Task: estimate the r2SCAN+rVV10 result for a C atom (in C6H16HfN2; bonded to 2 H, N and C; one of 2 alike) of the adsorbed product of the step O-H* + O-Hf(NEtMe)3* → (O)2Hf(NEtMe)2* + HNEtMe (earlier: Hf(NEtMe)4 binds at O-H and loses NEtMe as HNEtMe) on amorphous InGaZnO4 with 6.9 OH per nm² (coverage 0.86 per nm²) (remark: one small patch, and a learned potential made the glass; the surface is metastable, as it has a lower form; the product may have lower forms).
Answer: d_min(C–H) 1.09 Å, d_max(C–H) 1.10 Å, bond distance R(C–N) 1.48 Å, d_C-C 1.52 Å and z coordinate relative to the highest non-hydrogen atom of the slab without adsorbate 0.2 Å

Q: What does r2SCAN+rVV10 give for a C atom (in a molecule with no bond to the surface; bonded to 3 H and N) of intact adsorbed HNEtMe on a-SiO₂ (4.1 OH/nm²) (adsorption density 0.69 nm⁻²) (remark: one small patch, and a learned potential made the glass; the surface is metastable, as it has a lower form; at best metastable, as a reacted form is lower)?
A: The d_min(C–H) is 1.09 Å, the d_max(C–H) is 1.10 Å, the bond distance R(C–N) is 1.47 Å and the z coordinate relative to the highest non-hydrogen atom of the slab without adsorbate is 0.6 Å.